Calculated properties

r²SCAN gives Mn2Co3Ga (Cmmm) an electron occupation of the 4p subshell per gallium atom of 2.7 and an occupied Ga 4p band centre relative to E_F of -3.87 eV.

r²SCAN predicts that RhPd2In3 (P4/mmm) has an electric field gradient (EFG) V_zz at rhodium nuclei of 0.50 ×10²¹ V/m², a rhodium electric field gradient (EFG) asymmetry parameter of 0.00, an electric field gradient (EFG) V_zz at palladium nuclei of 0.97 ×10²¹ V/m², a palladium electric field gradient (EFG) asymmetry parameter of 0.00, a Pd quadrupolar coupling magnitude of 15.5 MHz and a highest NQR transition frequency for Pd of 4.65 MHz.

r²SCAN gives Y2Pt9Sn (P4/mmm) an Y 4d projected DOS at the Fermi level (states/eV per Y atom) of 0.13, a Pt 5d projected DOS at the Fermi level (states/eV per Pt atom) of 0.63, a Sn 5s projected DOS at the Fermi level (states/eV per Sn atom) of 0.014 and a Sn 5p projected DOS at the Fermi level (states/eV per Sn atom) of 0.11.

r2SCAN+rVV10 predicts that Tl2ZrBr4Cl2 (C2/m) has an average Bader volume per Tl atom of 31.2 Å^3, an average Bader volume per Zr atom of 12.1 Å^3, an average Bader volume per Br atom of 34.2 Å^3 and an average Bader volume per Cl atom of 29.5 Å^3.

r²SCAN gives YZrRu2 (P4/mmm) an absorption cross section per particle volume (C_abs/V) for a small sphere immersed in water, 400 to 700 nm of 13 μm²/μm³ and an absorption cross section per particle volume (C_abs/V) for a small sphere immersed in water, 700 to 1350 nm of 6.5 μm²/μm³.

r²SCAN predicts that ScMgRhIn3 (Pmma) has a N(E_F) of 0.28 per eV per atom.

r2SCAN+rVV10 gives Cs3TbDy2Se6 (C2/m) (remark: 4f levels left out) a calculated direct band gap of 2.51 eV.

r²SCAN predicts that Co5Ge2 (P63cm) has a shortest Co–Ge distance of 2.35 angstrom and a nearest-neighbour Co–Co distance of 2.45 angstrom.

r2SCAN+U predicts that hexagonal yttrium manganite (P63cm) has an electric field gradient (EFG) V_zz at manganese nuclei of -0.76 ×10²¹ V/m², a manganese electric field gradient (EFG) asymmetry parameter of 0.55, a Mn quadrupolar coupling magnitude of 6.09 MHz and a highest NQR transition frequency for Mn of 1.74 MHz.

r2SCAN+rVV10 predicts that Cs6HBr5 (C2/m) has a shortest Cs–H distance of 3.35 angstrom and a shortest Cs–Br distance of 3.55 angstrom.

r2SCAN + SOC predicts that K2AuInCl6 (P1) has a valence-band spin splitting of 93 meV, an energy separation of the spin-split conduction bands of 6 meV and a linear spin-splitting coefficient of the conduction band of 0.17 eV Å.

r²SCAN gives Na2CaTeS4 (Imma) a calculated smallest direct gap including spin–orbit coupling (SOC) of 1.26 eV.

HSE06 predicts that SrNb8O14 (Pbam) has a calculated band gap E_g of 0.92 eV.

r2SCAN+rVV10 gives NiV2Se4S2 (C2/m) a 11 component of the elastic stiffness tensor in Voigt notation of 47.3 GPa, a 12 component of the elastic stiffness tensor in Voigt notation of 12.3 GPa, a 13 component of the elastic stiffness tensor in Voigt notation of 23.0 GPa, a 22 component of the elastic stiffness tensor in Voigt notation of 140 GPa, a 23 component of the elastic stiffness tensor in Voigt notation of 31.6 GPa and a 33 component of the elastic stiffness tensor in Voigt notation of 152 GPa.

r²SCAN predicts that Er2Mn3Si5 (P4/mnc) has a net non-4f magnetic moment of 1.7 μB per formula unit, a magnetisation excluding the 4f contribution of 0.13 T and a degree of spin polarisation at the Fermi energy in per cent (4f moments omitted) of 12.

r²SCAN predicts that ScMgAl4 (F-43m) has a formation energy of -0.24 eV atom⁻¹.

r2SCAN+U gives V2MoO6 (P42/mnm) an average net Bader charge per V atom of 2.17 e, an average net Bader charge per Mo atom of 2.58 e and an average net Bader charge per O atom of -1.15 e.

r²SCAN predicts that BaZnPF (P4/nmm) has an incompressibility of 60 GPa.

r2SCAN+U gives NiAuF5 (C2/c) an electric field gradient (EFG) V_zz at nickel nuclei of -5.99 ×10²¹ V/m², a nickel electric field gradient (EFG) asymmetry parameter of 0.83, a Ni quadrupolar coupling magnitude of 23.5 MHz and a highest NQR transition frequency for Ni of 13.0 MHz.

r2SCAN+U shifted to the HSE06 gap predicts that Mg2Cr3O8 (P63mc) has a static refractive index n(0) of 2.34, a high-frequency dielectric constant of 5.47, a real refractive index (589 nm) of 2.80, a double refraction at long wavelengths of 0.398, a Δn(589 nm) of 0.702 and a direct absorption onset at α = 1 μm⁻¹ of 2.15 eV.

r²SCAN predicts that UO2(HSO4)2 (P21/c) has an electric field gradient (EFG) V_zz at uranium nuclei of 97.0 ×10²¹ V/m² and a uranium electric field gradient (EFG) asymmetry parameter of 0.09.

HSE06 gives CuSnSb (F-43m) a calculated band-gap energy (incl. SOC) of 0.00 eV.

r²SCAN gives Th3Ni2B2C3 (I4/mmm) a worst-axis resistivity scaling figure of merit ρ_0 × λ of 38.6 ×10⁻¹⁶ Ω m².

r²SCAN gives AcRuPN (P4/nmm) a DOS at E_F with SOC of 0.26 per eV per atom.